Calculated properties

Formula, Space group, Functional, Remark, Result
ordered Cs₀.₅Rb₁.₅AuP, "Pm, #6", r²SCAN+rVV10 shifted to the HSE06 gap, -, RI at 589 nm (vibration direction 31° from a) 2.49; refractive index at 49° from [001] at a wavelength of 589 nm 3.38; refractive index along the b axis at 589 nm 3.47
TaFe2Pd9, P4/mmm, r2SCAN meta-GGA, -, "occupation n_5d per Ta atom 3.6; tantalum 5d band centre (filled states only, Fermi level at zero) -3.55 eV; occupation n_3d per Fe atom 6.3; iron 3d band centre (filled states only, Fermi level at zero) -4.16 eV; occupation n_4d per Pd atom 9.3; palladium 4d band centre (filled states only, Fermi level at zero) -3.08 eV"
Ba3In9Sn2, Immm, r2SCAN meta-GGA, -, Re εr at 633 nm wavelength -6.6; dielectric loss factor ε″ at 633 nm wavelength 23
DyAsS, "Pnma, #62", r2SCAN meta-GGA, -, S quadrupolar coupling constant CQ (absolute value) 4.38 MHz; frequency of the uppermost S NQR line 2.20 MHz
Y₆SbP₂Se₃, "C2/m, #12", r2SCAN meta-GGA, -, EFG tensor eigenvalue Vzz for Sb 1.42 ×10²¹ V/m²; EFG asymmetry parameter η at the Sb site 0.72; Sb quadrupolar coupling constant CQ (absolute value) 18.7 MHz; frequency of the uppermost Sb NQR line 5.18 MHz; EFG tensor eigenvalue Vzz for P 0.51 ×10²¹ V/m²; EFG asymmetry parameter η at the P site 0.82
ordered Hf₀.₅Ti₀.₅Cr₂, "F-43m, #216", r2SCAN meta-GGA, -, distance between nearest chromium atoms 2.45 angstrom; nearest-neighbour Hf–Cr distance 2.88 angstrom; nearest-neighbour Ti–Cr distance 2.88 angstrom
Y₂Zr₂S₇, "Imm2, #44", r2SCAN meta-GGA, -, E_hull 85 meV/atom; atomisation energy per atom 5.65 eV per atom; calculated density 4.44 g cm⁻³
ScPSe₂S₂, "P-1, #2", r²SCAN+rVV10, -, occupation n_3d per Sc atom 1.6; occupation n_3p per P atom 2.9; occupation n_4p per Se atom 4.4; Se 4p-band center vs. VBM (occupied states) -2.13 eV; occupation n_3p per S atom 4.6; S 3p-band center vs. VBM (occupied states) -2.92 eV
Hf₂NbC₃, "Immm, #71", r2SCAN meta-GGA, -, nearest-neighbour Nb–C distance 2.27 angstrom; nearest-neighbour Hf–C distance 2.29 angstrom
C₅H₁₁NO, "Fdd2, #43", r²SCAN+rVV10, -, E_hull 107 meV/atom; atomisation energy per atom 4.26 eV per atom; calculated density 1.21 g cm⁻³
Cr₂C, "Pbcn, #60", r2SCAN meta-GGA, "metallic, and in good metals electrons carry most of the heat", B/G 1.29; P-wave velocity VP 6.85 km s⁻¹; shear-wave speed cs 4.23 km s⁻¹; average sound velocity 4.67 km s⁻¹; Debye temp. 634 K; minimum lattice thermal conductivity 1.8 W/(m·K)
ordered Cs₀.₅K₁.₅S, "P-4m2, #115", r²SCAN+rVV10 shifted to the HSE06 gap, -, static refractive index n(0) 1.79; optical permittivity ε_opt 3.22; optical constant n at 589 nm 1.87; static electronic birefringence 0.005; double refraction for 589 nm light 0.007; reciprocal dispersive power 14
Au3Al2, Pnma, r2SCAN meta-GGA, -, absorptive part ε2 of the interband dielectric function averaged from 800 to 2500 nm 62
MgMn₅Se₆, "C2/m, #12", r2SCAN meta-GGA, -, elastic stiffness constant C11 126 GPa; elastic stiffness constant C12 43.9 GPa; elastic stiffness constant C13 44.1 GPa; elastic stiffness constant C22 125 GPa; elastic stiffness constant C23 44.9 GPa; elastic stiffness constant C33 125 GPa
Ca2Rh4ZnSn3, P-4m2, r2SCAN meta-GGA, -, width of the photon-energy range with hyperbolic dispersion 0.00 eV; absorptive part ε2 of the interband dielectric function averaged from 800 to 2500 nm 39
BaCu6Ge2, P4/mmm, r2SCAN meta-GGA, -, "occupation n_4p per Ge atom 3.6; germanium 4p band centre (filled states only, Fermi level at zero) -2.59 eV"
Ca₂Mn₂C₂N, "C2/m, #12", r2SCAN meta-GGA, -, free-carrier plasma frequency 2.59 eV; rms band velocity at the Fermi level 3.90 ×10⁵ m/s; ρλ 31.2 ×10⁻¹⁶ Ω m²; minimum plasma frequency 0.83 eV; maximum plasma energy ħω_p 4.24 eV; best-axis ρλ 12.5 ×10⁻¹⁶ Ω m²
Mg2Ni, Fddd, r2SCAN meta-GGA, -, interband imaginary permittivity ε″ at 3 eV 12; interband imaginary permittivity ε″ at 5 eV 2.9
HfTi₂Ta, "P4/mmm, #123", r2SCAN meta-GGA, -, free-carrier plasma frequency 3.51 eV; rms band velocity at the Fermi level 3.07 ×10⁵ m/s; ρλ 13.4 ×10⁻¹⁶ Ω m²; minimum plasma frequency 3.06 eV; maximum plasma energy ħω_p 3.72 eV; best-axis ρλ 11.6 ×10⁻¹⁶ Ω m²
ZrCuAs₂, "I4/mmm, #139", r2SCAN meta-GGA, -, EFG tensor eigenvalue Vzz for Zr 2.14 ×10²¹ V/m²; EFG asymmetry parameter η at the Zr site 0.00; Zr quadrupolar coupling constant CQ (absolute value) 9.12 MHz; frequency of the uppermost Zr NQR line 2.73 MHz; EFG tensor eigenvalue Vzz for Cu 0.42 ×10²¹ V/m²; EFG asymmetry parameter η at the Cu site 0.00
ScRhCuSi2, I-4m2, r2SCAN meta-GGA, -, interband imaginary permittivity ε″ at 3 eV 10; interband imaginary permittivity ε″ at 5 eV 8.6
Sr2TcO4, I4/mmm, r2SCAN meta-GGA, -, average technetium spin moment with its induced spin polarisation included 2.59 Bohr magnetons
Ti₅Ni₆Zn, "Immm, #71", r2SCAN meta-GGA, -, density of states at the Fermi energy 0.87 per eV per atom
C₂₈H₁₄Cl₂N₄, "P-1, #2", r²SCAN+rVV10, -, average Bader volume per C atom 9.6 Å^3; average Bader volume per H atom 6.3 Å^3; average Bader volume per N atom 18.5 Å^3; average Bader volume per Cl atom 29.7 Å^3